| Formula | Symmetry | Method | Remark | Onset of direct absorption at 1 per μm [eV] | Theoretical onset above band gap [eV] | Onset of direct absorption at 10 per μm [eV] | Direct absorption at 589 nm [per μm] | Efficiency of an ideal solar cell 0.5 μm thick by direct absorption [%] |
|---|---|---|---|---|---|---|---|---|
| C16H11NOS | Cc | r2SCAN+rVV10 shifted to the HSE06 gap | - | 3.20 | 0.05 | 3.82 | 0.00 | 2.5 |
| tetragonal PbRaF4 | P4/nmm | r2SCAN+rVV10 shifted to the HSE06 gap | - | 5.26 | 0.00 | 5.29 | 0.00 | 0.0 |
| monoclinic MnTlKBr4 | P2_1/m | r2SCAN+U+rVV10 shifted to the HSE06 gap | - | 4.73 | 0.08 | 4.87 | 0.00 | 0.0 |
| monoclinic PbBAsS4 | P2_1 | r2SCAN+rVV10 shifted to the HSE06 gap | - | 2.82 | 0.15 | 3.10 | 0.00 | 6.3 |
| rhombohedral MnCa3I8 | R-3m | r2SCAN+U+rVV10 shifted to the HSE06 gap | - | 4.27 | 0.36 | 4.98 | 0.00 | 0.0 |
| monoclinic TiCu3CsS4 | P2_1/m | r2SCAN shifted to the HSE06 gap | - | 2.90 | 0.35 | 3.03 | 0.00 | 5.2 |
| monoclinic YEr2K3Se6 | C2/m | r2SCAN+rVV10 shifted to the HSE06 gap | 4f levels left out | 3.63 | 0.88 | 3.71 | 0.00 | 0.6 |
| monoclinic zirconium pyroarsenate | P2_1/c | r2SCAN shifted to the HSE06 gap | - | 6.45 | 0.33 | 6.88 | 0.00 | 0.0 |